| compound | case | method | ΔE_sub [eV] |
|---|---|---|---|
| chalcopyrite CdSiAs2 | Hg-on-Cd substitution (HgCd), 1 out of 10 | PET-OMat-S (machine-learned potential) | 0.53 |